Calculations on an anatase-type TiO2–SnO2 superlattice with (001) stacking ((m, n) = (2, 1) cation layers, stress σ = 0, space group I41/amd) with r2SCAN+rVV10 (remark: not checked against measurements) yield an effective number of neighbours coordinating tin of 5.8, a maximum atomic displacement of Sn relative to its ideal position of 0.00 Å and a maximum atomic displacement of O relative to its ideal position of 0.15 Å.